Simulation summary

Crystal & System & Functional & Remark & ¹⁷O C_Q [MHz] & Electric-field-gradient (EFG) asymmetry η \\
\hline
amorphous InGaZnO₄ generated with a cooling rate of 3 K/ps & O atom (bonded to 1 In, 1 Ga and 1 Zn; 3.88 Å from the defect) at an O vacancy holding one H (charge -1; as H on metal; the missing O was bonded to 2 In and 1 Zn; nearest metals In at 1.8 Å, In at 1.8 Å, Zn at 2.0 Å, Ga at 3.0 Å and Ga at 3.4 Å) & r²SCAN & such values missed their lab check; a learned potential made the glass; metals trap two of the electrons, and in HSE06 such forms are almost never as stable as charge +1 & 3.96 & 0.43 \\